Simulation summary

- CrSnS2 in C2/m: r²SCAN per-atom electron population of the occupied Cr(3d) states 4.7, mean energy of the filled chromium 3d states measured from the Fermi level -2.24 eV, per-atom electron population of the occupied Sn(5s) states 1.7, mean energy of the filled tin 5s states measured from the Fermi level -6.44 eV, per-atom electron population of the occupied Sn(5p) states 2.0, per-atom electron population of the occupied S(3p) states 4.7
- La6Sn2GeTe3 in C2/m: r²SCAN+rVV10 per-atom electron population of the occupied Te(5s) states 1.6, mean energy of the filled tellurium 5s states measured from the Fermi level -11.37 eV, per-atom electron population of the occupied Te(5p) states 4.5, mean energy of the filled tellurium 5p states measured from the Fermi level -3.11 eV
- MgPt7Ge2 in I4/mmm: r²SCAN per-atom electron population of the occupied Pt(5d) states 9.1, mean energy of the filled platinum 5d states measured from the Fermi level -3.38 eV, per-atom electron population of the occupied Ge(4s) states 1.4, mean energy of the filled germanium 4s states measured from the Fermi level -10.21 eV, per-atom electron population of the occupied Ge(4p) states 2.8, mean energy of the filled germanium 4p states measured from the Fermi level -5.16 eV
- LaFe2C2 in Fddd: r²SCAN per-atom electron population of the occupied La(5d) states 2.2, per-atom electron population of the occupied La(4f) states 0.3, mean energy of the filled lanthanum 4f states measured from the Fermi level -2.28 eV, per-atom electron population of the occupied Fe(3d) states 6.7, mean energy of the filled iron 3d states measured from the Fermi level -2.44 eV, per-atom electron population of the occupied C(2p) states 3.3
- Sr4In5Sn6 in Cmc2_1: r²SCAN per-atom electron population of the occupied Sn(5p) states 3.2, mean energy of the filled tin 5p states measured from the Fermi level -2.27 eV
- CrMnAlB2 in Amm2: r²SCAN per-atom electron population of the occupied Cr(3d) states 5.3, mean energy of the filled chromium 3d states measured from the Fermi level -2.54 eV, per-atom electron population of the occupied Mn(3d) states 5.9, mean energy of the filled manganese 3d states measured from the Fermi level -2.65 eV, per-atom electron population of the occupied Al(3p) states 2.1, mean energy of the filled aluminum 3p states measured from the Fermi level -4.54 eV
- HfTiRuIr in F-43m: r²SCAN per-atom electron population of the occupied Hf(5d) states 3.0, mean energy of the filled hafnium 5d states measured from the Fermi level -3.77 eV, per-atom electron population of the occupied Ti(3d) states 2.7, mean energy of the filled titanium 3d states measured from the Fermi level -3.02 eV, per-atom electron population of the occupied Ru(4d) states 7.4, mean energy of the filled ruthenium 4d states measured from the Fermi level -3.18 eV
- Ce4O4Se3 in Amm2: r²SCAN per-atom electron population of the occupied Se(4p) states 4.4, mean energy of the filled selenium 4p states measured from the Fermi level -3.68 eV